Task: estimate the diffusion Monte Carlo on cohesion (with LDA's fixed nodes, against r2SCAN) result for Sr3MgSb2O9 (space group P-3m1, trigonal).
Answer: correction by diffusion Monte Carlo to the cohesive energy 0.02 eV per atom

Task: estimate the r2SCAN+rVV10 result for Na2CaI4 (130) (space group Cmmm, orthorhombic).
Answer: surface energy 0.28 J/m²